{"compound": "ReHf2S3Se2Te", "space_group": "Cm, monoclinic", "method": "PET-OMAD-S (machine-learned potential)", "remark": "doubtful: it includes the strain energy of another functional's geometry", "energy of formation [eV/atom]": -1.0}
{"compound": "Mo6ScCo17", "space_group": "C2", "method": "r²SCAN+rVV10", "density of states within about 0.4 eV of the Fermi level [states/eV per atom]": 0.954}
{"compound": "Ru2CoAl3", "space_group": "P-3m1", "system": "Ag substituting for Ru, 1 in 12", "method": "MACE-MPA-0 (machine-learned potential)", "substitution energy [eV]": 1.1}
{"compound": "Ba3V2O8 (barium orthovanadate)", "space_group": "R-3m, rhombohedral", "system": "zirconium-on-barium substitution (Zr_{Ba}) (6-fold site), 16.7% Zr", "method": "PBEsol", "net spin moment of the cell [μB]": 2}
{"compound": "Fr2AgAuCl6", "space_group": "I4/mmm", "method": "HSE06", "lattice constant a [Å]": 7.549, "lattice constant c [Å]": 11.55, "density [g/cm³]": 4.863, "mean distance to the nearest neighbour [Å]": 2.627, "shortest distance between two atoms [Å]": 2.304}
{"compound": "LiBC (lithium borocarbide)", "space_group": "P-6m2, hexagonal", "method": "PBEsol", "volume [Å³/atom]": 8}
{"compound": "PtBiSe", "space_group": "P213", "system": "(001) surface, 12.9 Å film", "method": "r2SCAN", "work function [eV]": 4.5}
{"compound": "L12 Sn3U", "system": "(111) surface, 5.2 Å film", "method": "r2SCAN", "remark": "not the ground state", "spin polarisation near the Fermi level [%]": 5.19}
{"compound": "PtCaRa2O6", "space_group": "Fm-3m, cubic", "system": "chlorine-on-oxygen substitution (Cl_{O}), 1 in 24", "method": "r2SCAN", "density of states within about 0.4 eV of the Fermi level [states/eV per atom]": 0.646}
{"compound": "IrRuMnGe", "space_group": "F-43m, cubic", "method": "PET-OMat-S (machine-learned potential)", "bulk modulus [GPa]": 219}
{"compound": "CuPt7Au", "space_group": "Imm2", "method": "r2SCAN", "volume [Å³/atom]": 15}
{"compound": "RuS (ruthenium monosulfide)", "space_group": "P4/nmm, tetragonal", "system": "sheet, 4 layers", "method": "HSE06+D3(BJ)", "work function [eV]": 4.9}